BLYP gives In substituting for Ge (3-fold site) in Hf2Ge3SiN8 (space group Cm) (1 in 6) (remark: doubtful: the moment doesn't fit the electron count, so bands are partly filled on this k-mesh) a net spin moment of the cell of 0.875 μB and a largest spin moment on one atom of 0.093 μB.
optB88-vdW gives a neutral Al-site vacancy (site 2 of 3) in ordered Ga0.25Al0.75P0.25Sb0.75 (space group No. 160) (cell size N_atoms = 32) a density of states within about 0.4 eV of the Fermi level of 0.253 states/eV per atom.
PET-MAD-S 1.6 (machine-learned potential) predicts that a neutral Pd-on-Ag antisite (next to 8 Ba) in Ba6PdAg5 (space group C2/m) (36-atom cell, from the pure elements) has a defect formation energy of -0.7 eV.
DFT (r2SCAN) predicts that C4HfSi2W(11-20) surface (space group No. 156) (8.0 Å thick) has a surface energy of 1.6 J/m2.
DFT-LDA gives H substituting for O in Sr4IrO6 (space group R-3c) (1 in 24) a net spin moment of the cell of 3 μB and a largest spin moment on one atom of 0.506 μB.
MS-B86bl predicts that Ge2SiTi6 (space group No. 157) has a density of states within about 0.4 eV of the Fermi level of 0.664 states/eV per atom.
r2SCAN+D3(BJ) predicts that ordered Mg0.5Hg0.5Te (space group No. 122) has a hole mass (harmonic mean over directions) of 0.271 m_e.
HISS+SOC predicts that intermetallic Rh2In2Sn(10-10) surface (space group No. 164) (3.8 Å thick) has a calculated band gap of 0.0 eV.
DFT (PBEsol) gives CaGe2PtSi (space group No. 107) a lowest optical phonon at the zone centre (negative if imaginary) of 102.8 cm⁻¹.
hybrid DFT (HSE06) predicts that CHfTeZr (space group No. 164) has a calculated band gap of 0.0 eV.
LC-ωPBE predicts that Ag2HgS2SnTe2 (space group No. 5) has a calculated widest gap near the Fermi level of 5.099 eV and a calculated gap between filled and empty levels of 5.099 eV.
DFT (PBEsol) predicts that YFeGe2 (space group R-3m) (remark: not the ground state) has an elastic constant C12 of 80.26 GPa, an elastic constant C13 of 63.31 GPa, an elastic constant C33 of 143.6 GPa, an elastic constant C44 of 68.28 GPa, a largest spin moment on one atom of 0.733 μB and a Poisson's ratio (Hill average) of 0.326.
DFT (PBEsol) gives intermetallic Zr4Ru (space group No. 166) an energy of formation of -0.2 eV/atom.
hybrid DFT (HSE06) gives the (001) surface of Fe5Co6Si (space group Immm) (5.9 Å film) a work function of 4.8 eV.
HISS+SOC predicts that intermetallic Ba2Sr3Ca4(001) surface (space group No. 12) (8.6 Å thick) (remark: doubtful: it includes the strain energy of another functional's geometry) has a surface energy of 0.4 J/m2.
DFT (PBEsol) predicts that a neutral Si-site vacancy (site 7 of 8) in platinum nickel silicide Pt5Ni3Si8 (space group No. 6) (cell size N_atoms = 32) has a density of states within about 0.4 eV of the Fermi level of 0.267 states/eV per atom.
DFT (PBEsol) gives the indium bismuth phosphide In8Bi7P (space group No. 44) an energy of mixing from InBi and InP in the P42/mnm structure of 27.45 meV/atom.
r2SCAN+SOC gives the neutral S self-interstitial in niobium tungsten molybdenum sulfide NbWMoS6 (space group No. 156) (36-atom host supercell, chemical potentials taken from the elemental phases) (remark: doubtful: it includes the strain energy of another functional's geometry) a defect formation energy of 2.6 eV.
DFT (PBEsol) predicts that intermetallic Mg2ZrRh(100) surface (space group No. 139) (4.3 Å thick) has a surface energy of 1.3 J/m2.
DFT (r2SCAN) gives substitutional Rh on the Pt site in intermetallic VPt3 (space group No. 221) (1 out of 24) (remark: doubtful) a substitution energy of 0.1 eV.
DFT (PBEsol) gives intermetallic PtAu (space group No. 59) a bulk modulus of 224 GPa.
mBEEF gives substitutional Cd on the Au site (site 1 of 2) in intermetallic Au4Ag3Bi (space group No. 51) (1 out of 16) a density of states within about 0.4 eV of the Fermi level of 0.274 states/eV per atom.
WC predicts that neutral antisite Cu on the Zn sublattice (next to 10 Cu and 4 Zn) in intermetallic Cu4Zn3 (space group No. 139) (Zn-rich environment, 35 atoms per supercell) (remark: doubtful: it includes the strain energy of another functional's geometry) has a defect formation energy of 0.6 eV.
hybrid DFT (HSE06) gives MgSSe2Zn2(100) surface (space group No. 119) (4.0 Å thick) an ionization energy of 6.7 eV.